formula, space group, system, functional, remark, result
Zr6FeSi2, #157, -, DFT-r2SCAN, -, DOS within ~0.4 eV of EF 1.002 states/eV per atom
SrZn2, #191, "silver dopant on a zinc site, 1 in 24", WC, -, DOS within ~0.4 eV of EF 0.672 states/eV per atom
Co6GaAl5, Cmmm, -, DFT-r2SCAN, -, DOS within ~0.4 eV of EF 0.472 states/eV per atom
Mg3Y2CuAu, #38, -, DFT-PBEsol, -, DOS within ~0.4 eV of EF 0.641 states/eV per atom; maximum zone-centre phonon frequency ω_max of the modelled cell 235.6 cm-1; formation energy referenced to the Cmmm phases of Mg3Y2Cu2 and Mg3Y2Au2 -2.726 meV atom⁻¹
Ru2CoAl3, #164, "nickel dopant on a ruthenium site, 1 in 12", vdW-DF2, -, DOS within ~0.4 eV of EF 0.620 states/eV per atom
WTi5C4Si2, #156, "gallium dopant on a silicon site (next to 6 Ti), 1 in 8", DFT-HSE06, -, DOS within ~0.4 eV of EF 0.230 states/eV per atom
NiGe, #198, -, rSCAN, -, DOS within ~0.4 eV of EF 0.445 states/eV per atom
Sr2Ir2GaSi, P4mm, -, DFT (LDA), -, DOS within ~0.4 eV of EF 0.454 states/eV per atom
L12 CrPt3, #221, "germanium dopant on a platinum site, 16.7% Ge", vdW-DF-cx, -, DOS within ~0.4 eV of EF 0.800 states/eV per atom; spin polarization P close to the Fermi level 46.42 %; total spin moment per cell 6.744 Bohr magnetons; max. atomic spin moment ms 3.184 Bohr magnetons
Zr2Ir3Ni3, #47, -, HISS, -, DOS within ~0.4 eV of EF 0.496 states/eV per atom
Hf3Ta2C5, #12, -, DFT-HSE06, -, DOS within ~0.4 eV of EF 0.215 states/eV per atom
NbAu2, #191, -, r2SCAN+SOC, -, DOS within ~0.4 eV of EF 0.331 states/eV per atom
Sc4GaTe2Se, #10, "neutral tellurium vacancy (site 1 of 2), 32-atom cell", HSEsol, -, DOS within ~0.4 eV of EF 0.337 states/eV per atom
Fe4Co3NiB4, #38, -, r2SCAN+rVV10, -, DOS within ~0.4 eV of EF 0.541 states/eV per atom; spin polarization P close to the Fermi level -52.57 %; max. atomic spin moment ms 2.575 Bohr magnetons
MgTiGa2, #123, "cadmium dopant on a magnesium site, 1 in 8", r2SCAN+D3(BJ)-ATM, -, DOS within ~0.4 eV of EF 0.378 states/eV per atom
Si5C, #36, "oxygen dopant on a carbon site, 1 in 6", DFT-PBEsol, -, DOS within ~0.4 eV of EF 0.126 states/eV per atom
Ti8C4NO3, #166, -, DFT-r2SCAN, -, DOS within ~0.4 eV of EF 0.374 states/eV per atom
MnFeAl2, #225, "neutral aluminum vacancy, 32-atom cell", DFT-r2SCAN, -, DOS within ~0.4 eV of EF 0.522 states/eV per atom; spin polarization P close to the Fermi level -38.86 %; max. atomic spin moment ms 3.431 Bohr magnetons
AuCuSn2, #1, "gallium dopant on a tin site (site 3 of 6), 1 in 12", HISS, -, DOS within ~0.4 eV of EF 0.290 states/eV per atom
RuO2, Pa-3, "Ca substituting for Ru, 1 in 8", DFT-PBEsol, -, DOS within ~0.4 eV of EF 0.608 states/eV per atom
NbMo3Se6Te2, #1, "phosphorus dopant on a selenium site (site 1 of 6), 1 in 12", rVV10, doubtful: it relaxed to a cell whose proportions differ from the given one's by over 8%, DOS within ~0.4 eV of EF 0.452 states/eV per atom
Co5Te6, #148, -, DFT (LDA), -, DOS within ~0.4 eV of EF 0.791 states/eV per atom
Zr5Ge3N, #193, "phosphorus dopant on a nitrogen site, 1 in 4", DFT-PBEsol, -, DOS within ~0.4 eV of EF 0.451 states/eV per atom
MgPt4Ni4, I4/mmm, -, DFT-HSE06, -, DOS within ~0.4 eV of EF 0.347 states/eV per atom; spin polarization P close to the Fermi level -35.45 %; max. atomic spin moment ms 1.120 Bohr magnetons